Simulation summary

- CsZn4Bi2As (P4/mmm): DFT-r2SCAN calculated Eg 0.00 eV